Computed values

PET-MAD-S 1.6 (machine-learned potential) run on Cu₂NI in I-4m2, #119 finished: formation energy = 0.34 eV/atom